Simulation summary

Ca$_{2}$PdIrIn (space group Pmmm) by DFT (r2SCAN) → energy measured from that of the Pmmn ordering with an unlike-pair fraction of 0% -3.202 meV atom⁻¹